Simulation summary

dangling bond of Si3≡Si• type near the Si(001)/HfO2 interface, 0.7 Å into the Si from interface 2, the lower (001) face of Si against HfO2, total charge 0, reaction: among the atoms of Si-H + HCl, a step that breaks Si-H, O-H and Hf-Cl and forms Si-Cl, Hf-Cl, Hf-H and H-H | r2SCAN+rVV10 (remark: one path at one site in one model; a more direct path may be much lower; not checked against measurements) | ΔE‡ (forward) 1.49 eV | backward barrier 1.64 eV
near-interface O vacancy in HfO2/SiO2/strained Si0.5Ge0.5(001) (in-plane lattice constant of Si), 0.3 Å into the Si0.5Ge0.5 from interface 1, the upper (001) face of Si0.5Ge0.5 against SiO2, total charge +1, reaction: Si-H-Si → Si-Si + H on a nearby anion | HSE06 hybrid DFT (remark: one path at one site in one model; not checked against measurements) | ΔE‡ (forward) 2.17 eV
a Si dangling bond (backed by three O) near the interface of SiO2 on Si(001) (model 3), 3.6 Å into the amorphous SiO2 from interface 2, total charge 0, reaction: Si-H + H2O → Si-OH + H2 | HSE06 hybrid DFT (remark: one path at one site in one model; an end point may not be fully relaxed; not checked against measurements) | ΔE‡ (forward) 1.55 eV | backward barrier 2.17 eV | reaction energy ΔEr (EFS − EIS) -0.61 eV
near-interface oxygen vacancy in a-HfO2/a-SiO2, 2.0 Å into the amorphous HfO2 from interface 2, total charge +1, reaction: H in the O vacancy → the vacancy + H on a nearby anion | r2SCAN meta-GGA (remark: one path at one site in one model; not checked against measurements) | ΔE‡ (forward) 3.25 eV | backward barrier 0.71 eV | reaction energy ΔEr (EFS − EIS) 2.55 eV
O monovacancy near the interface of Al2O3-capped, In-terminated InAs(001), 0.4 Å into the amorphous Al2O3 from interface 1, the upper cation-terminated (001) face of InAs against Al2O3, total charge +1, reaction: H in the O vacancy → the vacancy + H on a nearby anion | r2SCAN meta-GGA (remark: one path at one site in one model; an end point may not be fully relaxed; may include a change elsewhere in the stack; not checked against measurements) | ΔE‡ (forward) 1.70 eV | backward barrier 1.00 eV | reaction energy ΔEr (EFS − EIS) 0.70 eV
an N vacancy near the interface of Si3N4 on the polar faces of Al0.25Ga0.75N, 5.3 Å into the amorphous Si3N4 from interface 2, the N face, (000-1), of Al0.25Ga0.75N against Si3N4, total charge +2, reaction: H in the N vacancy → the vacancy + H on a nearby anion | r2SCAN meta-GGA (remark: one path at one site in one model; a route with other bond changes is lower; not checked against measurements) | ΔE‡ (forward) 1.83 eV